Calculated properties

r²SCAN+rVV10 predicts that Au3Bi2Sb (No. 63) has an interband ε2 (3 eV) of 17 and an interband ε2 (5 eV) of 5.5.